Computed values

[HSE06 hybrid DFT] ordered Hf1.5Ti0.5BiP (space group P3m1), (11-20) surface plane, 7.5 Å film: work function = 4.1 eV
[DFT (PBEsol)] BaMg (space group P4/mmm), (101) surface, 12.1 Å film: work function = 2.5 eV
[r2SCAN meta-GGA] Y3AsS2 (space group P-3m1), (10-10) surface plane, 6.8 Å film (remark: doubtful): work function = 3.5 eV
[HSE06 hybrid DFT] WIr3Co2 (space group C2/m), (110) surface plane, 10.1 Å film: work function = 4.6 eV